| crystal | system | functional | remark | result |
|---|---|---|---|---|
| aminated monoclinic HfO2(001) with bridging NH2 and OH densities of 3.8 and 3.8 nm⁻² | etch step *Hf + *OH + HCl(g) → *Hf-Cl + H2O(g) (HCl turning OH into H2O), A = 1.06 nm² per surface cell | r2SCAN+rVV10 | the surface is metastable, as it has a lower form | Hf-Cl distance at the transition state (a bond that the reaction forms) 2.98 Å; O-H distance at the transition state (a bond that the reaction forms) 1.35 Å; Cl-H distance at the transition state (a bond that the reaction breaks) 1.46 Å; O-Hf distance at the transition state (a bond that the reaction breaks, shorter of two) 2.24 Å; O-Hf distance at the transition state (a bond that the reaction breaks, longer of two) 2.25 Å; lower bound on the transition state's imaginary frequency 372 cm-1 |
| bare CoSi2(111), ending in a Si-Co-Si trilayer | reaction HfCl4 → HfCl3* + Cl*, 1.10 nm² cell | r2SCAN+rVV10 | an unconfirmed saddle | Hf-Cl distance at the transition state (a bond that the reaction breaks) 2.80 Å; lower bound on the transition state's imaginary frequency 35 cm-1 |
| bare ruthenium(0001) | reaction HfCp2Cl2 → Hf(C5H5)2Cl* + Cl* (HfCp2Cl2 = dichlorobis(cyclopentadienyl)hafnium), slab cell with a surface area of 1.01 nm² | r2SCAN+rVV10 | other bonds change too | Hf-Cl distance at the transition state (a bond that the reaction breaks) 2.83 Å; lower bound on the transition state's imaginary frequency 50 cm-1 |
| clean NiAl(110) | reaction HfCl4 → HfCl3* + Cl*, slab cell with a surface area of 0.92 nm² | r2SCAN+rVV10 | - | Hf-Cl distance at the transition state (a bond that the reaction breaks) 3.21 Å; lower bound on the transition state's imaginary frequency 52 cm-1; zero-point correction to the transition-state energy (relative to the separated reactants) 0.00 eV |
| adsorbate-free Rh(111) | reaction HfCl4 → HfCl3* + Cl* (dissociative adsorption), lateral cell area of 0.99 nm² | r2SCAN+rVV10 | r2SCAN+rVV10's magnetism here may be an artefact | Hf-Cl distance at the transition state (a bond that the reaction breaks) 3.09 Å; lower bound on the transition state's imaginary frequency 34 cm-1 |
| clean TiN(100) | reaction HfCl4 → HfCl3* + Cl* (dissociative adsorption), lateral cell area of 1.16 nm² | r2SCAN+rVV10 | its electronic state is in doubt | Hf-Cl distance at the transition state (a bond that the reaction breaks) 3.96 Å; lower bound on the transition state's imaginary frequency 74 cm-1 |